amorphous indium gallium zinc oxide with an atomic ratio of In:Ga:Zn = 1:1:2, O atom (bonded to 2 In and 2 Zn; 3.34 Å from the defect) at an O vacancy (charge +2; the missing O was bonded to 1 In, 1 Ga and 1 Zn; nearest metals In at 2.2 Å, Ga at 2.3 Å, Zn at 2.4 Å, Zn at 3.2 Å and Zn at 3.3 Å)
functional: r²SCAN
remark: not checked against measurements; a learned potential made the glass; without the cell's charged background, about 0.2 eV higher per unit of positive charge; with the core hole its sign may differ
initial-state O 1s binding energy relative to the average for oxygen in the defect-free film: -0.22 eV
defect-induced initial-state shift in the O 1s binding energy of the same atom: -0.13 eV

amorphous indium gallium zinc oxide with an atomic ratio of In:Ga:Zn = 10:1:1, O atom (of a hydroxyl; neighbours In at 2.01 Å (which has 5 O), In at 2.16 Å (6 O), In at 2.49 Å (5 O); H at 1.043 Å; 1.04 Å from the defect) at interstitial H (charge +1; as a hydroxyl; nearest metals In at 2.5 Å, In at 2.6 Å, In at 2.6 Å, In at 2.7 Å and In at 3.2 Å)
functional: r²SCAN
remark: not checked against measurements; a learned potential made the glass; without the cell's charged background, about 0.2 eV higher per unit of positive charge; with the core hole its sign may differ
initial-state O 1s binding energy relative to the average for oxygen in the defect-free film: 0.70 eV
defect-induced initial-state shift in the O 1s binding energy of the same atom: 1.16 eV

a-Ga-Zn-O (cation ratio Ga:Zn = 1:1), O atom (bonded to 1 Ga and 2 Zn; 3.62 Å from the defect) at interstitial H (charge -1; as a hydroxyl; nearest metals Zn at 2.4 Å, Zn at 2.5 Å, Ga at 2.6 Å, Ga at 2.8 Å and Zn at 3.0 Å)
functional: r²SCAN
remark: not checked against measurements; a learned potential made the glass; metals trap two of the electrons; includes a lasting rearrangement of the glass; without the cell's charged background, about 0.2 eV higher per unit of positive charge; with the core hole its sign may differ
initial-state O 1s binding energy relative to the average for oxygen in the defect-free film: -0.41 eV
defect-induced initial-state shift in the O 1s binding energy of the same atom: -0.03 eV

amorphous In-Ga oxide (In:Ga = 2:1), O atom (bonded to 4 In; 3.71 Å from the defect) at an O vacancy (charge +2; the missing O was bonded to 2 In and 1 Ga; nearest metals Ga at 2.0 Å, In at 2.3 Å, In at 2.6 Å, Ga at 2.9 Å and Ga at 3.7 Å)
functional: r²SCAN
remark: not checked against measurements; a learned potential made the glass; without the cell's charged background, about 0.2 eV higher per unit of positive charge; with the core hole its sign may differ
initial-state O 1s binding energy relative to the average for oxygen in the defect-free film: -0.34 eV
defect-induced initial-state shift in the O 1s binding energy of the same atom: 0.21 eV

amorphous In-Ga oxide (In:Ga = 1:5), O atom (bonded to 3 Ga; 2.33 Å from the defect) at an O vacancy holding one H (charge -1; as H on metal; the missing O was bonded to 4 Ga; nearest metals Ga at 1.4 Å, Ga at 1.8 Å, Ga at 2.3 Å, Ga at 2.5 Å and Ga at 3.3 Å)
functional: r²SCAN
remark: not checked against measurements; a learned potential made the glass; it may ionize in a larger cell; metals trap two of the electrons, and in HSE06 such forms are almost never as stable as charge +1; without the cell's charged background, about 0.2 eV higher per unit of positive charge; with the core hole its sign may differ
initial-state O 1s binding energy relative to the average for oxygen in the defect-free film: -0.11 eV
defect-induced initial-state shift in the O 1s binding energy of the same atom: 0.03 eV

amorphous In-Ga-Zn oxide (In:Ga:Zn = 1:1:4), O atom (neighbours Ga at 1.82 Å (which has 4 O), Zn at 1.98 Å (4 O), Zn at 1.99 Å (4 O); 2.93 Å from the defect) at an O vacancy with one H 3.8 Å away (charge -1; as H on metal; the missing O was bonded to 1 In, 1 Ga and 2 Zn; the metals nearest to the vacant site are Zn at 1.6 Å, In at 1.6 Å, Zn at 2.1 Å, Zn at 2.4 Å and Ga at 2.9 Å)
functional: r²SCAN
remark: not checked against measurements; a learned potential made the glass; it may ionize in a larger cell; metals trap two of the electrons, and in HSE06 such forms are almost never as stable as charge +1; without the cell's charged background, about 0.2 eV higher per unit of positive charge; with the core hole its sign may differ
initial-state O 1s binding energy relative to the average for oxygen in the defect-free film: 0.07 eV
defect-induced initial-state shift in the O 1s binding energy of the same atom: -0.69 eV

amorphous indium gallium zinc oxide with an atomic ratio of In:Ga:Zn = 2:1:3, O atom (bonded to 1 In, 1 Ga and 1 Zn; 3.33 Å from the defect) at an O vacancy holding one H (charge +1; as H on metal; the missing O was bonded to 2 In and 2 Zn; nearest metals Zn at 2.0 Å, In at 2.1 Å, In at 2.4 Å, Zn at 2.5 Å and Zn at 3.5 Å)
functional: r²SCAN
remark: not checked against measurements; a learned potential made the glass; without the cell's charged background, about 0.2 eV higher per unit of positive charge; with the core hole its sign may differ
initial-state O 1s binding energy relative to the average for oxygen in the defect-free film: -0.01 eV
defect-induced initial-state shift in the O 1s binding energy of the same atom: 0.07 eV

amorphous In-Zn oxide (In:Zn = 5:1), O atom (bonded to 4 In; 3.08 Å from the defect) at interstitial H (charge -1; as a hydroxyl; nearest metals Zn at 2.5 Å, In at 2.6 Å, In at 2.9 Å, In at 2.9 Å and In at 3.0 Å)
functional: r²SCAN
remark: not checked against measurements; a learned potential made the glass; it may ionize in a larger cell; metals trap two of the electrons, and in HSE06 such forms are almost never as stable as charge +1; without the cell's charged background, about 0.2 eV higher per unit of positive charge; with the core hole its sign may differ
initial-state O 1s binding energy relative to the average for oxygen in the defect-free film: 0.28 eV
defect-induced initial-state shift in the O 1s binding energy of the same atom: -0.01 eV